compound, space group, system, theory, remark, formation energy [eV]
ordered In0.75Ga0.25P0.75As0.25, P3m1, "neutral vacancy on the As sublattice, 32-atom cell, from the pure elements", HSE, doubtful: it includes the strain energy of another functional's geometry, 2.46
barium palladium gold silicide (Ba2PdAu6Si), R-3m, "neutral Ba interstitial, 30-atom cell, from the pure elements", PET-OMAD-S (machine-learned potential), -, 0.15
sodium palladium silicide (NaPd3Si2), Imm2, "neutral vacancy on the Si sublattice (site 2 of 2), 36-atom cell, from the pure elements", MS-PBEl, doubtful: it includes the strain energy of another functional's geometry, 2.07
Sc6Sb3AsSe2, C2/m, "neutral antisite Sb on the Se sublattice, 36-atom cell, from the pure elements", r²SCAN, -, 1.51
Zn6SeTe5, Pm, "neutral vacancy on the Te sublattice (site 4 of 5), 24-atom cell, from the pure elements", PET-OMAD-S (machine-learned potential), -, 3.22
ZrPd3, Pm-3m, "neutral Pd-on-Zr antisite, 32-atom cell, Pd-rich", r²SCAN, -, -1.30
Ta4W3Mo4 intermetallic, C2/m, "neutral antisite Ta on the Mo sublattice (next to 3 Mo, 2 Ta and 3 W), 44-atom cell, from the pure elements", r2SCAN+D3(BJ)-ATM, -, -0.10
niobium tungsten aluminum carbide (Nb2WAlC2), P6_3mc, "neutral antisite W on the Al sublattice, 48-atom cell, from the pure elements", r2SCAN+SOC, -, 1.84
Ba6PdAu2Ag intermetallic, R3, "neutral vacancy on the Ba sublattice (site 2 of 2), 30-atom cell, from the pure elements", vdW-DF2, doubtful: it includes the strain energy of another functional's geometry, 1.99
GaBNP, P3m1, "neutral Ga interstitial, 36-atom cell, from the pure elements", HSE, doubtful: it includes the strain energy of another functional's geometry, 8.02
titanium indium bismuth nitride (Ti4InBiN2), P-6m2, "neutral vacancy on the N sublattice, 32-atom cell, from the pure elements", GGA-PBEsol, -, 4.58
La6SnP2Se3, P-1, "neutral P vacancy, 36-atom cell, from the pure elements", r2SCAN+SOC, doubtful: it includes the strain energy of another functional's geometry, 4.45
Ca2BiSbO6, R3, "neutral vacancy on the O sublattice (4-fold site), 40-atom cell, from the pure elements", r²SCAN, -, 4.24
CuTe2Se2, P-1, "neutral H interstitial, 30-atom cell, from the pure elements", PET-OMAD-S (machine-learned potential), -, 0.26
α-Li7VN4, -, "neutral antisite vanadium on the Li sublattice (next to 4 Li, 4 N and 2 V), 48-atom cell, from the pure elements", HSE, doubtful: it includes the strain energy of another functional's geometry, 1.30
strontium nickel copper arsenide (Sr2NiCuAs2), P-6m2, "neutral antisite Cu on the As sublattice (next to 3 Cu), 24-atom cell, from the pure elements", r²SCAN, doubtful, 3.17